Simulation summary

| Formula | Functional | Result |
|---|---|---|
| LiBr (100) on top of Si (100), lattice match 2 | r²SCAN+rVV10 | shortest distance across the interface 2.49 Å; interfacial dipole energy -1.04 eV |
| trigonal GeO₂ (101̄0) on top of SrCu₂O₂ (100) | r²SCAN+rVV10 | shortest distance across the interface 1.79 Å |
| Mn₃Ga (112) on top of CaGa₄O₇ (100) | r²SCAN+rVV10 | shortest distance across the interface 2.02 Å; interfacial dipole energy 0.541 eV |
| TaSe₃ (001) on top of CaZn₂As₂ (0001), lattice match 2 | r²SCAN+rVV10 | shortest distance across the interface 2.54 Å; interfacial dipole energy 0.906 eV |
| TiSi (001) on top of CaWO₄ (112) | r²SCAN+rVV10 | shortest distance across the interface 1.98 Å; interfacial dipole energy 0.108 eV |
| P-3m1 TiSe2(0001) on R-3c AlF3(0001) | r²SCAN+rVV10 | shortest distance across the interface 3.07 Å; interfacial dipole energy -0.0750 eV |
| Fm-3m Au(100) on Fm-3m SnTe(100) | r²SCAN+rVV10 | shortest distance across the interface 2.73 Å; interfacial dipole energy 0.865 eV |
| Fe₃Al₂Si₄ (010) on top of SrV₂O₆ (001) | r²SCAN+rVV10 | shortest distance across the interface 1.64 Å; interfacial dipole energy -0.605 eV |
| LaRu₂ (110) on top of rhombohedral Ga₂O₃ (011̄2) | r²SCAN+rVV10 | shortest distance across the interface 2.03 Å; interfacial dipole energy -0.509 eV |
| Ir (110) on top of K₂Se₃ (100), lattice match 2 | r²SCAN+rVV10 | shortest distance across the interface 2.41 Å; interfacial dipole energy 0.124 eV |
| Al (110) on top of PrScO₃ (100) | r²SCAN+rVV10 | shortest distance across the interface 1.78 Å; interfacial dipole energy 1.09 eV |
| P4/mmm MnIr(101) on Fm-3m MgSe(100) | r²SCAN+rVV10 | shortest distance across the interface 2.59 Å; interfacial dipole energy 1.63 eV |
| VIr₃ (100) on top of Sb₂S₃ (100) | r²SCAN+rVV10 | shortest distance across the interface 2.33 Å; interfacial dipole energy 0.220 eV |
| P212121 Rb2S5(001) on Cmcm CaPtO3(001) | r²SCAN+rVV10 | shortest distance across the interface 1.62 Å |
| Zr₃Te (110) on top of PrScO₃ (100) | r²SCAN+rVV10 | shortest distance across the interface 2.06 Å; interfacial dipole energy 0.867 eV |
| Zr (0001) on top of Li₂O (111), lattice match 2 | r²SCAN+rVV10 | shortest distance across the interface 2.00 Å; interfacial dipole energy 2.28 eV |